GFN1-xTB (tight binding) gives orthorhombic BAl$_3$P$_2$As$_2$ [#25] (remark: without LO-TO splitting) a highest optical phonon frequency at Γ of 564 1/cm.
PBEsol+DMFT gives tetragonal ordered PtCo$_2$Al$_{0.5}$Ga$_{2.5}$ [#139] a largest paramagnetic-state d-shell local moment at long times of 0.099 μB, a largest instantaneous d-shell moment m$_{inst}$ of 1.350 μB and a mass enhancement factor of 1.282.
rev-vdW-DF2 gives rhombohedral ZrMo$_2$N$_3$ [#155] a near-Fermi-level density of states (DOS, window half-width ≈ 0.4 eV) of 0.478 states/eV per atom.
r2SCAN predicts that orthorhombic BaSr$_3$SbBr$_5$ [#44] (biaxially strained by -2.4% in the (010) plane, cell otherwise fixed) has a lowest Γ-point phonon frequency excluding acoustic modes (imaginary reported as negative) of 36.95 1/cm, a mean high-frequency relative permittivity of 3.990 and a static refractive index n(0) averaged over directions of 1.997.
PBEsol gives tetragonal LaAg$_5$F$_8$ [#119] (remark: without LO-TO splitting) a highest optical phonon frequency at Γ of 419 1/cm.
HSE06 predicts that monoclinic HfSi$_4$C$_5$ [#8] has a calculated band gap of 0.00 eV.
HSE06 gives orthorhombic Y$_2$Pd$_2$Ge [#71] (cell parameters taken from La$_2$Pd$_2$Ge) a near-Fermi-level density of states (DOS, window half-width ≈ 0.2 eV) of 0.372 states/eV per atom.
HSE06 predicts that monoclinic ordered Cs$_{0.5}$Rb$_{1.5}$AuBi [#6] has a calculated band gap of 1.26 eV.
HSE06+BSE gives monoclinic ordered SrZr$_{0.5}$Ti$_{0.5}$O$_3$ [#12] an E$_b$^exc of the direct-exciton ground state of 0.650 eV and a refractive index at 589 nm including excitonic effects of 2.283.
optB88-vdW gives tetragonal Ti$_2$CuGe [#123] (under biaxial strain of +0.5% in the (001) plane) a near-Fermi-level density of states (DOS, window half-width ≈ 0.2 eV) of 1.010 states/eV per atom, a Fermi-surface average of v$_F$ of 2.485 10⁵ m/s, a strain energy E$_s$ of 0.222 meV/atom and an average in-plane stress (tensile positive) of 0.510 GPa.
r2SCAN predicts that tetragonal ordered Nb$_{0.125}$Ta$_{0.875}$ [#123] (remark: without LO-TO splitting) has a highest optical phonon frequency at Γ of 194 1/cm.
TPSS gives tetragonal ZnSc$_4$Zr [#123] a near-Fermi-level density of states (DOS, window half-width ≈ 0.2 eV) of 1.263 states/eV per atom.
revTPSS gives YRuZn2 [I4/mmm] a near-Fermi-level density of states (DOS, window half-width ≈ 0.2 eV) of 0.363 states/eV per atom and a Fermi-surface average of v$_F$ of 6.202 10⁵ m/s.
PBEsol gives tetragonal MnW$_3$V$_8$ [#115] a mixing energy relative to WV$_2$ and MnV$_2$ in the Fd$\bar{3}$m structure of 34.38 meV/atom, a VRH Poisson's ratio of 0.330, a longitudinal acoustic velocity (polycrystalline average) of 5.707 km/s, a shear sound speed (polycrystalline) of 2.873 km/s and a Debye temperature Θ$_D$ from the average sound velocity of 402.0 K.
Stillinger-Weber (force field) predicts that rhombohedral ordered Cd$_{0.4}$Zn$_{0.6}$S$_{0.4}$Te$_{0.6}$ [#160] has an elastic stiffness c44 of 24.98 GPa, a VRH Poisson's ratio of 0.311, a longitudinal acoustic velocity (polycrystalline average) of 4.332 km/s, a shear sound speed (polycrystalline) of 2.270 km/s and a Debye temperature Θ$_D$ from the average sound velocity of 252.8 K.
r2SCAN gives orthorhombic ReIr$_5$ [#65] a maximum first-shell Ir–neighbour separation r$_{max}$ of 2.825 Å.